- diamond (C), substitutional boron impurity, neutral, 1 unpaired electron: PBEsol (partly with r2SCAN force constants) + T-matrix and Boltzmann transport (remark: the same calculation in r2SCAN missed its lab check; leaves out scattering by the defect's spin or reorientation; the change in the bonds probably reaches beyond the atoms calculated; rough, as its electronic state depends on the k-points; the force constants are rough; sensitive to a small gap between the defect's levels) κL at 300 K with 1 × 10¹⁷ defects/cm³ 2310 W m⁻¹ K⁻¹, lattice thermal conductivity at 300 K for a defect concentration of 1 × 10¹⁸ cm⁻³ 2280 W m⁻¹ K⁻¹, κ_lat(300 K) at a defect concentration of 1×10¹⁹ cm⁻³ 2040 W m⁻¹ K⁻¹, phonon thermal conductivity at 300 K and a defect density of 1 × 10²⁰ cm⁻³ 1260 W m⁻¹ K⁻¹, lattice thermal conductivity at 300 K for a defect concentration of 1 × 10²¹ cm⁻³ 465 W m⁻¹ K⁻¹